Simulation summary

## Rb2HgSiSe4 [I-42m]
BLYP results
lowest optical phonon frequency at Γ (imaginary shown as negative): 36.99 cm⁻¹